InGaAl₂NP₃ in Cm | GFN1-xTB (tight binding) (remark: doubtful: it includes the strain energy of another functional's geometry) | formation energy referenced to the P3m1 phases of In₂Al₂NP₃ and Ga₂Al₂NP₃: -45.13 meV atom⁻¹